We ran DFT (r2SCAN) on the (210) face of ordered W₀.₈Mo₀.₂ (No. 87) and found that its surface energy is 3.6 J/m2.
We ran r²SCAN+rVV10 on the (01-12) face of Mg₅Ta₃N₈ (No. 166) and found that its surface energy is 1.5 J/m2.
When the (110) face of cubic titanium disulfide is calculated with DFT (r2SCAN), the surface energy is 0.6 J/m2.
When the (010) face of Bi₁₆Mg₇ScO₄₈ (No. 69) is calculated with DFT (r2SCAN), the surface energy is 1.0 J/m2.
When the (001) surface of Li4Pd3Ga (Immm) is calculated with DFT (r2SCAN), the surface energy is 0.6 J/m2.
When the (01-11) surface of Fe5Sn (P-3m1) is calculated with DFT (r2SCAN), the surface energy is 1.8 J/m2.
We ran r²SCAN+rVV10 on the (201) surface of CaB4 (P4/mbm) and found that its surface energy is 2.0 J/m2.
We ran r²SCAN+rVV10 on the (11-20) surface of Lu3Pt4 (R-3) and found that its surface energy is 1.7 J/m2.